Formula  Symmetry  Case  Method  Remark  Result
CrPS4  C2/m  -0.75% biaxial strain in the (001) plane  rev-vdW-DF2  -  longest distance from Cr to its first shell of neighbours 2.424 Å; strain normal to the (001) plane 0.673 %
Cu3Ru3Sc2C2  P4mm  -  revPBE  doubtful: it includes the strain energy of another functional's geometry  energy relative to the P-4m2 order -18.48 meV/atom
Mo2S2SeTe  P3m1  (0001) in-plane biaxial strain of +1.5%  GW (G₀W₀@LDA)  doubtful  theoretical smallest direct gap 1.488 eV
Zn5MgO6  P3m1  -3% strain applied along the [1-100] axis  PBEsol  -  electron effective mass 0.17 electron masses